Simulation summary

transition-state theory on r2SCAN+rVV10 gives the reaction Ru(acac)3 → C15H20O6Ru* + H* (by C-H scission; Ru(acac)3 = tris(acetylacetonato)ruthenium) at a full inhibitor layer of acetic acid (bound by AcOH → C2H3O2* + ½ H2; 7.6 per nm²) on bare Ru(0001) surface (1.57 nm² cell, gas at 10 Pa) (remark: not checked against measurements; a higher saddle may lie on the way; a product has no bond to the surface, and might desorb; the inhibitors move aside, over an unknown barrier; with estimated vibrations) a log10(k_−1/s⁻¹) for the reverse step at 250 °C of -0.8. transition-state theory on rev-vdW-DF2//r2SCAN+rVV10 gives the reaction MoOCl4 → MoOCl3* + Cl* at a full inhibitor layer of butanethiol (bound by BuSH → C4H9S* + ½ H2; 5.6 per nm²), less one molecule per cell, on clean (100) surface of TiN (1.78 nm² cell, gas at 10 Pa) (remark: not checked against measurements; from a constrained structure, not a true saddle; other bonds change too; the inhibitors move aside, over an unknown barrier; the reference layer relaxed to a lower form; the top may be a constrained point on the way into the layer; with estimated vibrations) a log10(k_−1/s⁻¹) for the reverse step at 400 °C of 7.7. transition-state theory on rev-vdW-DF2//r2SCAN+rVV10 gives the reaction Ru(tmm)(CO)3 → Ru(tmm)(CO)2* + CO* (Ru(tmm)(CO)3 = tricarbonyl(trimethylenemethane)ruthenium) at a full inhibitor layer of trichloro(propyl)silane (bound by Si(nPr)Cl3 → SiC3H7Cl2* + Cl*; 2.0 per nm²), less one molecule per cell, on bare Cu(111) surface (1.48 nm² cell, gas at 10 Pa) (remark: not checked against measurements; a higher saddle may lie on the way; the inhibitors move aside, over an unknown barrier; with estimated vibrations) a log10(k_−1/s⁻¹) for the reverse step at 250 °C of 4.8 and a log10 of the forward rate per site in s⁻¹ at 250 °C, ignoring the reverse reaction of 0.2. transition-state theory on r2SCAN+rVV10 gives the reaction C4H7O* → C3H7* + CO* at a full inhibitor layer of butanoic acid (bound by nPrCOOH → C4H7O* + O* + ½ H2; 3.9 per nm²) on bare Mo(110) surface (1.54 nm² cell) (remark: this method missed its lab check on layers' densities and losses; the products may lie far above their lowest places; with estimated vibrations) a log10(k_−1/s⁻¹) for the reverse step at 250 °C of 12.2. transition-state theory on rev-vdW-DF2//r2SCAN+rVV10 gives the reaction HfCl4 → HfCl3* + Cl* at a full inhibitor layer of butylamine (bound by BuNH2 → C4H10N* + ½ H2; 6.1 per nm²) on bare W(110) surface (1.48 nm² cell, gas at 10 Pa) (remark: not checked against measurements; a higher saddle may lie on the way; from a constrained structure, not a true saddle; the top may be a constrained point on the way into the layer; with estimated vibrations) a log10(k_−1/s⁻¹) for the reverse step at 250 °C of -0.1. transition-state theory on r2SCAN+rVV10 predicts that the reaction MoCl5 → MoCl4* + Cl* on surface-hydroxylated (1̄11)-oriented monoclinic HfO₂ carrying 2.3 terminally bound and 2.3 bridged OH per nm² (1.31 nm² cell, gas at 10 Pa) (remark: this method missed its lab check on sticking probabilities; a higher saddle may lie on the way; an unconfirmed saddle; from a constrained structure, not a true saddle; other bonds change too; the saddle covers only part of the step; the saddle may be that of another motion) has a log10(k_−1/s⁻¹) for the reverse step at 250 °C of 5.3. transition-state theory on HSE06-D3(BJ)//r2SCAN+rVV10 predicts that the reaction C6H11O* + H2O → C6H12O + OH* at a full inhibitor layer of 3-hexyne (bound by hexyne + H* → C6H11*; 2.8 per nm²) on model of the native oxide film on cobalt, wurtzite CoO(0001) with bridging OH at a surface density of 5.7 nm⁻² (1.40 nm² cell, gas at 10 Pa) (remark: r2SCAN+rVV10 missed its lab check on layers' densities and losses; a higher saddle may lie on the way; the top comes before the co-reactant splits) has a log10(k_−1/s⁻¹) for the reverse step at 250 °C of 9.9 and a log10 of the reaction probability at 250 °C of -9.5. transition-state theory on r2SCAN+rVV10 gives the reaction acetone → acetone* (bound by its C and its O, with one of the surface's OH pulled off it and onto the C in the product's settled form) on amorphous Al2O3 with 7.2 OH per nm² (1.11 nm² cell, gas at 10 Pa) (remark: this method missed its lab check on sticking probabilities; a lower path may exist; one patch of a glass that a learned potential made; the slab has a lower form) a log10(k_−1/s⁻¹) for the reverse step at 250 °C of 6.7. transition-state theory on optB88-vdW//r2SCAN+rVV10 gives the reaction Ru(EtCp)2 → C14H17Ru* + H* (by C-H scission; Ru(EtCp)2 = bis(ethylcyclopentadienyl)ruthenium) at a full inhibitor layer of bis(dimethylamino)dimethylsilane (bound by SiMe2(NMe2)2 + H* → SiC4H12N* + C2H7N; 2.0 per nm²), less one molecule per cell, on amorphous MoO3 with 4.1 OH per nm² (a model of molybdenum's native oxide) (1.46 nm² cell, gas at 10 Pa) (remark: not checked against measurements; from a constrained structure, not a true saddle; one patch of a glass that a learned potential made; with estimated vibrations) a log10(k_−1/s⁻¹) for the reverse step at 250 °C of 6.1.